With optB88-vdW, we obtain for AuPtMg2Ba (I4mm, No. 107) a formation enthalpy of -0.82 eV/atom.
With PBEsol, we obtain for Al2ZnGeO6 (R3, No. 146) a mean atomic volume of 9.2 Å³/atom.
With HSE06, we obtain for Zn2MgSeTe2 (P3m1, No. 156) (+3.6% uniaxial strain along [0001]) a theoretical minimum direct band gap of 1.385 eV.
Calculations on SnZnCu2S2Se2 (Fmm2, No. 42) with HSE06 yield a formation enthalpy of -0.55 eV/atom.